Computed values

1. TlInP$_2$S$_7$ [C2]: r2SCAN+rVV10 nearest neighbours (P–S) 2.01 Å, nearest neighbours (In–S) 2.60 Å, nearest neighbours (Tl–S) 3.38 Å
2. Y$_2$IrP [Amm2]: r2SCAN nearest neighbours (Ir–P) 2.68 Å, nearest neighbours (Y–Ir) 2.89 Å, nearest neighbours (Y–P) 2.91 Å